Calculated properties

Calculations on a vanadium substitutional on Si complexed with the C self-interstitial in 4H-SiC (P6₃mc) (4H polytype, charge +2, spin 1/2, on the quasi-cubic site of Si, about Cs symmetry, nucleus: Si with 4 C at 1.87 to 1.90 Å, 4.09 Å from the atom with the most spin, mean of 2 alike) with r2SCAN on HSE06 geometries (remark: the isotropic part lacks core polarization) yield an isotropic ²⁹Si hyperfine coupling a of -16.6 MHz and an axial ²⁹Si hyperfine coupling b (A∥ = a + 2b) of -2.42 MHz.